Calculated properties

- Ga2SSe2 (Cc), neutral S vacancy, 30-atom cell: B3LYP computed widest gap in the density of states around E_F 2.774 eV, computed energy separation between the highest filled and lowest empty states 2.774 eV
- CdHg3S2Te2 (Amm2, No. 38), neutral S-on-Te antisite defect (next to 4 Hg), periodic cell with 32 atoms: HISS+SOC computed widest gap in the density of states around E_F 0.295 eV, computed energy separation between the highest filled and lowest empty states 0.295 eV
- HPbOI, P substitutional on O in a sheet, dopant: P, 16.7%: TASK (remark: doubtful) computed widest gap in the density of states around E_F 2.349 eV
- tetragonal BaTiO3: WC computed widest gap in the density of states around E_F 1.784 eV, computed energy separation between the highest filled and lowest empty states 1.784 eV; vs experiment: band gap = 3.3 eV (tetragonal)
- sulvanite Cu3NbTe4 (P-43m, No. 215): GGA-PBEsol computed widest gap in the density of states around E_F 0.878 eV, computed energy separation between the highest filled and lowest empty states 0.878 eV
- Sn3GeSi8 (P3m1), neutral Sn-on-Si antisite (site 8 of 8), 48-atom cell: HSE computed widest gap in the density of states around E_F 0.388 eV, computed energy separation between the highest filled and lowest empty states 0.388 eV
- InN (F-43m, No. 216), Ru substitutional on In, on 1 of 16 sublattice sites: r²SCAN computed widest gap in the density of states around E_F 0.264 eV, computed energy separation between the highest filled and lowest empty states 0.000 eV; vs experiment: undoped InN (zincblende, F-43m): band gap = 0.61 eV (direct)
- Al4PAsSb2 (P3m1, No. 156), neutral Al vacancy defect (next to 3 P and 1 Sb), periodic cell with 32 atoms: MVS (remark: doubtful: the moment doesn't fit the electron count, so bands are partly filled on this k-mesh) computed widest gap in the density of states around E_F 1.111 eV, computed energy separation between the highest filled and lowest empty states 0.000 eV